First-principles data

crystal & space group & observed & method & modulus of rigidity (G) [GPa] & modulus of elasticity [GPa] & Poisson ratio & mass density [g cm⁻³] & bulk modulus [GPa] & universal anisotropy \\
\hline
C2 N1 Y6 & C2/m, no. 12 & - & r²SCAN+rVV10 & 35.6 & 91.7 & 0.29 & 4.76 & 70.9 & 2.9 \\
V3Sn & Cmcm & - & r2SCAN & 62.3 & 159 & 0.27 & 7.28 & 113 & 0.85 \\
As4 Ni1 Pd3 Zr3 & Pm, no. 6 & - & r2SCAN & 59.2 & 155 & 0.31 & 8.12 & 135 & 0.17 \\
Ga3 Pd1 Sc4 & P4/mmm, no. 123 & - & r2SCAN & 41.0 & 107 & 0.31 & 5.57 & 91.7 & 1.8 \\
ScS (scandium monosulphide) & P6$_{3}$/mmc, no. 194 & ScS (NaCl type, Fm-3m): density 3.66 g/cm³ (298 K) & r2SCAN & 64.9 & 162 & 0.25 & 3.60 & 107 & 0.38 \\
LaCuOS (lanthanum copper oxysulfide) & P4/nmm, no. 129 & density 6.14 g/cm³ (measured density) & r2SCAN & 43.1 & 112 & 0.29 & 6.15 & 89.1 & 0.31 \\
Cu3 Zn2 & Fdd2, no. 43 & - & r2SCAN & 49.6 & 133 & 0.34 & 8.68 & 139 & 1.3 \\
Pd5 Si2 & C2/c, no. 15 & - & r2SCAN & 33.2 & 93.4 & 0.41 & 9.49 & 163 & 2.4 \\
MgSe2 & Pnnm & - & r2SCAN & 27.6 & 70.7 & 0.28 & 4.34 & 52.7 & 0.77 \\
As2 Hg1 O6 & P$\bar{3}$1m, no. 162 & - & r2SCAN & 44.8 & 122 & 0.36 & 7.16 & 135 & 3.9 \\
Sc3Mg4Ag & P4/mmm & - & r2SCAN & 29.2 & 74.4 & 0.27 & 3.22 & 54.1 & 3.5 \\
Ga1 In1 Sc4 Zn2 & R$\bar{3}$m, no. 166 & - & r2SCAN & 45.8 & 116 & 0.26 & 5.29 & 81.4 & 2.2 \\